First-principles data

[DFT (PBE)] ZnWO4 (space group Cmcm): calculated direct band gap = 4.16 eV
[HSE06 hybrid DFT] CeCl₆Cs₂Rb (space group No. 225): calculated direct band gap = 4.50 eV
[HSEsol] MgCdSi2As4 (space group I-4): calculated direct band gap = 1.80 eV, ρ_calc = 4.42 g/cm^3, formation energy with respect to competing phases = -2 meV per atom
[HSE06 hybrid DFT] α-gadolinium sesquisulfide: calculated direct band gap = 1.35 eV, ρ_calc = 6.13 g/cm^3; vs experiment: density = 6.187 g/cm³ (single crystal, X-ray)
[r2SCANh] Li₂O₂Pd (space group No. 71): calculated direct band gap = 3.23 eV, ρ_calc = 4.95 g/cm^3, formation energy with respect to competing phases = -71 meV per atom; vs experiment: density = 4.85 g/cm³ (Li2CuO2 type, single crystal, X-ray density, single-crystal X-ray diffraction)
[r2SCAN+rVV10] KBiGeS4 (space group P21/c): calculated direct band gap = 2.19 eV
[HSE06 hybrid DFT] ordered Ge₀.₅Si₀.₅P (space group No. 160): calculated direct band gap = 2.66 eV
[r2SCAN+rVV10] metastudtite UO₂(O₂)·2H₂O: calculated direct band gap = 2.48 eV
[HSE06 hybrid DFT] barium zinc oxysulfide (BaZnOS) (space group No. 63): calculated direct band gap = 3.65 eV, ρ_calc = 5.32 g/cm^3, formation energy with respect to competing phases = 2 meV per atom
[HSE06 hybrid DFT] Na₂O₄Zn₃ (space group No. 12): calculated direct band gap = 2.59 eV
[HSE06 hybrid DFT] potassium triselenide (K₂Se₃) (space group No. 36): calculated direct band gap = 1.62 eV
[DFT (PBE)] KAu (space group Fm-3m): calculated direct band gap = 2.34 eV
[HSE06 hybrid DFT] CaCO2(BF4)F (space group C2221): calculated direct band gap = 7.07 eV
[r2SCAN meta-GGA] BiRhS (space group No. 198): calculated direct band gap = 0.94 eV
[r2SCANh] KLaF4 (space group P21/m): calculated direct band gap = 8.74 eV, ρ_calc = 4.42 g/cm^3, formation energy with respect to competing phases = 23 meV per atom
[HSE06 hybrid DFT] BaO₆Os₂ (space group No. 162): calculated direct band gap = 2.37 eV, ρ_calc = 7.46 g/cm^3